Computed values

Fe2CoNi (P2/m), (001) surface
functional: r2SCAN meta-GGA
surface energy: 2.15 J/m²

Ag2Sn2Te3 (001) surface (No. 14)
functional: r²SCAN+rVV10
surface energy: 0.38 J/m²

CsKLiBiO3 (No. 11)
functional: r2SCAN meta-GGA
shear modulus: 10 GPa
Young's modulus: 28 GPa

W2Se3S (No. 187)
functional: HSE06 hybrid DFT
computed band gap: 0.92 eV

BiCuSe2 (No. 166)
functional: r²SCANh
volume: 22.4 Å³ per atom

Nb15Si4N21 (No. 187)
functional: r2SCAN meta-GGA
volume: 10.8 Å³ per atom

Li2CaSi (No. 225)
functional: r2SCAN meta-GGA
net moment: 0.00 μB per atom

TlNbI3Br2Cl (No. 1)
functional: r²SCAN, static, by perturbation theory
largest static d for like polarisations: 77.70 pm/V
powder-averaged static d: 39.48 pm/V

Cu2ZnSiTe3S (No. 8)
functional: r2SCAN meta-GGA
net moment: 0.00 μB per atom

LiBaInTe2 (No. 160)
functional: r2SCAN meta-GGA
bulk modulus: 19 GPa

In3SnO6 (No. 146)
functional: r2SCAN meta-GGA
resistivity at 300 K: 52.3 μΩ cm

Fe5Al3 (110) surface (No. 229)
functional: r2SCAN meta-GGA
surface energy: 1.91 J/m²

Mn3Al2Si4 (I4/mmm)
functional: Meep, on r²SCAN+rVV10
wire-grid extinction ratio at 365 nm: 45.5 dB
wire-grid transmittance at 365 nm: 53 %

NaTiO2 (No. 227)
functional: r2SCAN meta-GGA
remark: the magnetic order is undecided
largest atomic moment: 0.56 μB
magnetisation: 0.00 T

Ti3Ru3P2S (No. 174), spin-orbit: if heavy
functional: r²SCAN with the coupling to phonons
Sommerfeld coefficient γ in r2SCAN, with any correction for spin-orbit coupling: 14.06 mJ/(mol K²)

Sc3TiNb4N (No. 123)
functional: r2SCAN meta-GGA
energy of formation: -0.38 eV per atom

CuBe2BS4 (No. 31)
functional: DD-RSH-CAM with spin-orbit coupling
computed excess of the least direct gap over the band gap by DD-RSH-CAM: 0.30 eV

NbGaSi (No. 43), spin-orbit: if heavy
functional: r2SCAN meta-GGA
resistivity at 300 K of a square wire 8 nm wide in r2SCAN, with any correction for spin-orbit coupling: 35.8 μΩ cm

Mo3Al2Si4 (No. 21)
functional: r2SCAN meta-GGA
net moment: 0.00 μB per atom

GaN (No. 216), temperature: 300
functional: Boltzmann equation in PET-MAD, on a structure that the potential relaxed and DFT didn't
share of the lattice thermal conductivity that is tunnelling between modes at 300 K by the Boltzmann equation in a learned potential: 1.00 %
share of the heat-carrying phonons' scattering that is by four-phonon collisions at 300 K by the Boltzmann equation in a learned potential: 7.0 %
free path beyond which half of the heat is carried at 300 K by the Boltzmann equation in a learned potential: 263.9 nm
lattice thermal conductivity along a at 300 K by the Boltzmann equation in a learned potential: 219.95 W/(m K)
lattice thermal conductivity along b at 300 K by the Boltzmann equation in a learned potential: 219.95 W/(m K)
lattice thermal conductivity along c at 300 K by the Boltzmann equation in a learned potential: 219.95 W/(m K)
expt.: GaN (P63mc): thermal conductivity = 2 W/(cm K) (single crystal, 1e+18 carriers per cm³, in the basal plane, 298 K, n-type, laser flash), thermal conductivity = 200 W/(m K) (along c)

MnAlSi (I4mm), temperature: 300, grain: 20
functional: Boltzmann equation in r²SCAN+rVV10
mean lattice thermal conductivity at 300 K by the Boltzmann equation in r2SCAN: 37.14 W/(m K)
lattice thermal conductivity in its worst direction at 300 K by the Boltzmann equation in r2SCAN: 33.25 W/(m K)
ratio of the best direction's lattice thermal conductivity to the worst's at 300 K by the Boltzmann equation in r2SCAN: 1.18
mean width of the phonons, as a share of their frequency, at 300 K by the Boltzmann equation in r2SCAN: 0.48 %
share of the lattice thermal conductivity that is tunnelling between modes at 300 K by the Boltzmann equation in r2SCAN: 0.35 %
mean lattice thermal conductivity in r2SCAN with dispersion forces at 300 K in grains of 20 nm: 14.6 W/(m K)

Zr2B2N (No. 166), spin-orbit: if heavy
functional: phonons alone in r²SCAN, at 300 K
phonon-limited resistivity at 300 K in r2SCAN, with any correction for spin-orbit coupling: 12.56 μΩ cm
mean free path of electrons at 300 K in r2SCAN, with any correction for spin-orbit coupling: 10.1 nm

MnAl2O4 spinel (No. 227)
functional: r²SCAN+U, quasi-harmonic to first order
mean linear thermal expansion at 300 K by r2SCAN+U: 5.7 10⁻⁶/K
mean linear thermal expansion from 300 to 1000 K by r2SCAN+U: 7.6 10⁻⁶/K
mean Grüneisen parameter at 300 K by r2SCAN+U: 1.16
thermal pressure coefficient at 300 K by r2SCAN+U: 3.35 MPa/K
expt.: linear thermal expansion coefficient = 7.9 10⁻⁶/K (spinel, listed for 800 °C)

CdBe5Se6 (No. 146)
functional: HSE06 hybrid DFT
energy of formation: -0.85 eV per atom

Ba2PdO2F2 (No. 139)
functional: r2SCAN meta-GGA
shear modulus: 40 GPa
Young's modulus: 104 GPa

MgCr2O4 (No. 63)
functional: r²SCAN+U
free path beyond which half of the heat is carried at 600 K by the Boltzmann equation in r2SCAN+U: 13.7 nm
share of the heat-carrying phonons' scattering that is by four-phonon collisions at 600 K by the Boltzmann equation in r2SCAN+U: 19.1 %

Na2Pd3PtSe6 (No. 164)
functional: r²SCAN+rVV10
density: 6.48 g/cm³
energy above competing phases: 10 meV/atom
cohesive energy: 3.76 eV/atom

CdHfS3 (R-3)
functional: HSE06 hybrid DFT
computed least direct gap: 2.78 eV

Y2Sc4O9 (P63cm), temperature: 300, mass of: Y, mass: 45.0
functional: Boltzmann equation in r²SCAN, with Y's mass set to 45
share of the lattice thermal conductivity that is tunnelling between modes at 300 K by the Boltzmann equation in r2SCAN, with one element's mass changed: 10.66 %
share of the heat-carrying phonons' scattering that is by four-phonon collisions at 300 K by the Boltzmann equation in r2SCAN, with one element's mass changed: 6.7 %
free path beyond which half of the heat is carried at 300 K by the Boltzmann equation in r2SCAN, with one element's mass changed: 32.3 nm
lattice thermal conductivity along a at 300 K by the Boltzmann equation in r2SCAN, with one element's mass changed: 8.75 W/(m K)
lattice thermal conductivity along b at 300 K by the Boltzmann equation in r2SCAN, with one element's mass changed: 8.75 W/(m K)
lattice thermal conductivity along c at 300 K by the Boltzmann equation in r2SCAN, with one element's mass changed: 7.70 W/(m K)

SrMgMnO3 (No. 44)
functional: r²SCAN+U
net moment: 0.00 μB per atom

HfTiO4 (I41/a)
functional: DD-r²SCANH with spin-orbit coupling
excess of the least direct gap over the band gap by DD-r2SCANH: 0.16 eV

wurtzite BeTe, temperature: 300, bands: hse06, carriers: holes, doping: 19
functional: AMSET (r²SCAN's bands fitted to HSE06's, with spin-orbit coupling)
mobility of holes at 300 K by AMSET: 596 cm²/(V s)
mobility of holes at 300 K by AMSET along the second-best axis: 758 cm²/(V s)
share of polar phonons in the pure crystal's scattering of holes at 300 K: 76 %
rate at which polar phonons scatter holes in the pure crystal at 300 K: 5.9 per ps
mobility with 10¹⁹ holes per cm³ at 300 K by AMSET: 128 cm²/(V s)
conductivity with 10¹⁹ holes per cm³ at 300 K by AMSET: 206 S/cm
expt.: BeTe (zincblende, F-43m): hole mobility = 20 cm²/(V s) (298 K)